Computed values

Formula	Space group	Method	Result
Al1 La3	Pmmn	DFT (r2SCAN)	La 5d contribution to N(EF) in states per eV per La atom 1.05; La 4f contribution to N(EF) in states per eV per La atom 0.13; Al 3p contribution to N(EF) in states per eV per Al atom 0.30
Mn1 Si3 V4	I4/mcm	DFT (r2SCAN)	V 3d contribution to N(EF) in states per eV per V atom 0.85; Mn 3d contribution to N(EF) in states per eV per Mn atom 0.52; Si 3p contribution to N(EF) in states per eV per Si atom 0.081